Calculated properties

At the DFT (r2SCAN) level, InScF6 (R-3) shows a K/G of 0.56, a longitudinal speed of sound of 3.40 km s⁻¹, a vt of 2.47 km s⁻¹, a vm of 2.67 km s⁻¹, a Debye temperature of 320 K and a theoretical minimum κL of 0.75 W/m-K.
At the DFT (r2SCAN) level, CoMg14Y (Pm) shows a cell volume per atom of 22.4 Å^3/atom.
At the DFT (r2SCAN) level, YbH2P2O7 (C2/c) shows an interband contribution to ε2 at 3 eV of 0.90 and an interband contribution to ε2 at 5 eV of 0.16.
According to DFT (r2SCAN), Cr5InSe8 (F-43m) has a mean In Bader volume of 21.0 Å3, a mean Cr Bader volume of 12.2 Å3 and a mean Se Bader volume of 28.6 Å3.